DFT results

Crystal & Symmetry & Functional & Result \\
\hline
HfMoN2 & P-6m2 & MACE-MPA-0 (machine-learned potential) & Voigt–Reuss–Hill shear modulus 125.4 GPa; E$_{VRH}$ 327.3 GPa; single-crystal elastic constant C11 432.1 GPa; single-crystal elastic constant C12 180.4 GPa; single-crystal elastic constant C13 178.2 GPa; single-crystal elastic constant C33 611.1 GPa \\
cubic In$_4$PN$_3$ & P-43m & DFT (PBE) & Voigt–Reuss–Hill shear modulus 41.89 GPa; E$_{VRH}$ 110.0 GPa; ΔH$_{mix}$ relative to InP (F-43m) and InN (F-43m) 120.0 meV per atom; ν$_{VRH}$ 0.313; Vickers hardness (empirical model) 6.326 GPa; polycrystalline P-wave velocity 5.066 km/s \\
monoclinic Al$_3$As$_2$PO$_{12}$ & C2 & MACE-MPA-0+D3(BJ) (machine-learned potential) & Voigt–Reuss–Hill shear modulus 28.58 GPa; E$_{VRH}$ 66.43 GPa; highest Γ-point phonon frequency of the simulation cell 1145 1/cm; ΔH$_{mix}$ relative to AlAsO$_4$ (P3121) and AlPO$_4$ (P3121) 0.034 meV per atom; ν$_{VRH}$ 0.162; polycrystalline P-wave velocity 4.803 km/s \\
monoclinic In$_2$ScGaAl$_2$N$_6$ & Cm & PET-OMat-S+D3(BJ) (machine-learned potential) & Voigt–Reuss–Hill shear modulus 71.21 GPa; E$_{VRH}$ 185.4 GPa; highest Γ-point phonon frequency of the simulation cell 762.1 1/cm; ΔH$_{mix}$ relative to InGaAlN$_3$ (Cm) and InScAlN$_3$ (Cm) 5.607 meV per atom; ν$_{VRH}$ 0.302; polycrystalline P-wave velocity 6.949 km/s \\
tetragonal ZnCdHg$_2$I$_8$ (zinc cadmium mercury iodide) & I-42m & PET-OMAD-S+D3(BJ) (machine-learned potential) & Voigt–Reuss–Hill shear modulus 7.84 GPa; E$_{VRH}$ 20.82 GPa; highest Γ-point phonon frequency of the simulation cell 197.6 1/cm; ΔH$_{mix}$ relative to CdHgI$_4$ (P-4m2) and ZnHgI$_4$ (P-4m2) -1.147 meV per atom \\
monoclinic Bi$_4$Se$_3$SCl$_4$ & Pm & MACE-MPA-0+D3(BJ) (machine-learned potential) & Voigt–Reuss–Hill shear modulus 10.40 GPa; E$_{VRH}$ 27.57 GPa; highest Γ-point phonon frequency of the simulation cell 264.6 1/cm; ν$_{VRH}$ 0.326; polycrystalline P-wave velocity 2.532 km/s; v$_t$ (polycrystal) 1.288 km/s \\
monoclinic Co-Ag-Cu compound CoAg$_2$Cu & C2/m & SevenNet-0 (machine-learned potential) & Voigt–Reuss–Hill shear modulus 29.84 GPa; E$_{VRH}$ 82.23 GPa; ν$_{VRH}$ 0.378; polycrystalline P-wave velocity 4.029 km/s; v$_t$ (polycrystal) 1.786 km/s; elastic Debye temperature θ$_D$ 243.3 K \\
cubic NaLiTi$_4$O$_8$ (sodium lithium titanium oxide) & F-43m & SevenNet-l3i5 (machine-learned potential) & Voigt–Reuss–Hill shear modulus 45.48 GPa; E$_{VRH}$ 121.9 GPa; highest Γ-point phonon frequency of the simulation cell 650.9 1/cm; ΔH$_{mix}$ relative to LiTi$_2$O$_4$ (I41/amd) and NaTi$_2$O$_4$ (I41/amd) 5.942 meV per atom; ν$_{VRH}$ 0.340 \\
monoclinic Ba$_4$ICl$_7$ & Pm & r2SCAN meta-GGA & Voigt–Reuss–Hill shear modulus 12.88 GPa; E$_{VRH}$ 34.17 GPa; highest Γ-point phonon frequency of the simulation cell 199.2 1/cm; ΔH$_{mix}$ relative to BaCl$_2$ (Pnma) and BaI$_2$ (Pnma) 3.348 meV per atom; ν$_{VRH}$ 0.327; polycrystalline P-wave velocity 3.489 km/s \\
monoclinic In$_4$Ga$_4$SSe$_7$ & Pm & SevenNet-0+D3(BJ) (machine-learned potential) & Voigt–Reuss–Hill shear modulus 13.74 GPa; E$_{VRH}$ 36.10 GPa; ν$_{VRH}$ 0.314 \\
monoclinic Hg$_3$ZnSe$_2$Te$_2$ & Cm & PET-OMAD-S (machine-learned potential) & Voigt–Reuss–Hill shear modulus 14.57 GPa; E$_{VRH}$ 39.59 GPa; ν$_{VRH}$ 0.358; polycrystalline P-wave velocity 2.965 km/s; v$_t$ (polycrystal) 1.393 km/s; elastic Debye temperature θ$_D$ 150.5 K \\
monoclinic In$_6$Se$_5$S & Cm & MACE-MPA-0+D3(BJ) (machine-learned potential) & Voigt–Reuss–Hill shear modulus 14.72 GPa; E$_{VRH}$ 37.30 GPa; ν$_{VRH}$ 0.267 \\